Within SevenNet-0 (machine-learned potential), Sr4Ni4Sn2Si3Ge3 (space group Cm) is found to have a transverse acoustic velocity v_T in polycrystalline form of 1.871 km/s and a Debye characteristic temperature from elastic data of 228.7 K. Within PBEsol, Ga5Sb2AsSe3 (space group Pmm2) is found to have a transverse acoustic velocity v_T in polycrystalline form of 1.992 km/s and a Debye characteristic temperature from elastic data of 221.2 K. Within EAM (force field), Co4Fe4Pd3PtNi4 (space group C2/m) is found to have a transverse acoustic velocity v_T in polycrystalline form of 2.281 km/s and a Debye characteristic temperature from elastic data of 332.2 K. Within PET-OMAD-S (machine-learned potential), Sc8P4SeS3 (space group Fmm2) is found to have a transverse acoustic velocity v_T in polycrystalline form of 4.051 km/s and a Debye characteristic temperature from elastic data of 511.1 K.